Calculated properties

Calculations on HfTa (space group Cmmm) with MACE-MPA-0 (machine-learned potential) (remark: doubtful: it relaxed to a cell whose proportions differ from the given one's by over 8%) yield a formation energy of 0.15 eV per atom. With DFT-PBEsol, we obtain for Fe4PtNi3 (space group C2/m) a formation energy of -0.09 eV per atom. With DFT-PBEsol, we obtain for MnFeAlAs (space group P21) a formation energy of -0.24 eV per atom. Calculations on Ti3MoSi3Ge (space group Pm) with PET-MAD-S 1.6 (machine-learned potential) yield a formation energy of -0.41 eV per atom.